We ran r2SCAN+rVV10//rev-vdW-DF2 on the reaction CH3CC* → CH2CC* + H* on Al/Cu-terminated η2-CuAl(001) (axes b < c < a) (remark: the same calculation in rev-vdW-DF2 missed its lab check) and found that its activation barrier from the adsorbed reactant is 1.36 eV. When the elementary step CH3N(CH2)CH3* → CH3N(CH2)CH2* + H* on the Al/Cu-terminated θ-CuAl2(101) surface is calculated with r2SCAN+rVV10//rev-vdW-DF2 (remark: the same calculation in rev-vdW-DF2 missed its lab check), the activation barrier from the adsorbed reactant is 1.12 eV. When the reaction Rh(Me-amd)(CO)2* → Rh(CH3NC(CH3)NCH2)(CO)2* + H* on Rh(111) precovered with 7.6 CO per nm² (1.57 nm² cell, Me-amd: N,N'-dimethylacetamidinate) is calculated with r2SCAN+rVV10//rev-vdW-DF2 (remark: the same calculation in rev-vdW-DF2 missed its lab check on clean surfaces' barriers; the slab's lower magnetic state isn't used), the activation barrier from the adsorbed reactant is 0.70 eV and the energy of the transition state less that on the clean surface, both relative to the gas is 0.59 eV. When the reaction Ru(acac)2(CO)2* → Ru(acac)2(CO)* + CO* on Al/Ru-terminated RuAl(110) (acac: acetylacetonate) is calculated with r2SCAN+rVV10//rev-vdW-DF2 (remark: the same calculation in rev-vdW-DF2 missed its lab check; the slab's lower magnetic state isn't used), the activation barrier from the adsorbed reactant is 0.51 eV and the energy of the transition state relative to the gas-phase reactant is -3.18 eV.